* reaction of adsorbed TiHF3 with adsorbed H to form adsorbed TiF3 and adsorbed H2 on the Al-terminated (110) facet of Al3Ti: rev-vdW-DF2 (remark: the saddle is only one stage's, and another may be higher; DFT didn't follow the whole path) Ti-H bond length in the transition state (breaking bond) 1.74 Å, r‡(H–H), forming bond 1.19 Å, TS imaginary mode frequency with a frozen slab (absolute value) 623 cm^-1, Bader charge on the adsorbate in the transition state (net) -1.85 e, zero-point vibrational energy correction to the forward reaction barrier -0.06 eV
* the reaction TiHCl3* → TiCl3* + H* on Al-terminated γ-TiAl(110): rev-vdW-DF2 Ti-H bond length in the transition state (breaking bond) 2.41 Å, TS imaginary mode frequency with a frozen slab (absolute value) 399 cm^-1, Bader charge on the adsorbate in the transition state (net) -1.79 e, zero-point vibrational energy correction to the forward reaction barrier -0.07 eV